First-principles data

[hybrid DFT (HSE06)] Pb3CdSSeTe2 (Cm): computed band gap = 1.32 eV
[DFT (LDA)] ordered CaSe0.5Te0.5 (P-6m2) (remark: without LO-TO splitting): highest-frequency Γ mode without LO–TO splitting = 234 1/cm
[SG4] Al3B3As4Sb2 (P3m1), under biaxial strain of -1.5% in the (0001) plane: lowest zone-centre optic mode frequency (negative when imaginary) = 32.08 1/cm
[DFT (PBEsol)] RuMn4Ta (F-43m), under biaxial strain of -2% in the (111) plane: lowest zone-centre optic mode frequency (negative when imaginary) = 118.1 1/cm
[PET-OMAD-S (machine-learned potential)] ordered Mg0.5Zn0.5Se (Pmn21) (remark: doubtful: it relaxed to a cell whose proportions differ from the given one's by over 8%): atomic volume = 22.0 Å³ per atom
[vdW-DF3-opt2] CdRb2F2Cl2 (I4/mmm), pressurized to 3 GPa: atomic volume = 21.7 Å³ per atom
[DFT (r2SCAN)] NaAlSe2 (C2) (remark: without LO-TO splitting): highest-frequency Γ mode without LO–TO splitting = 443 1/cm
[DFT (r2SCAN)] Cu6IrSc (Fm-3m): electronic DOS in a window of about ±0.2 eV centered on the Fermi energy = 0.447 states/eV per atom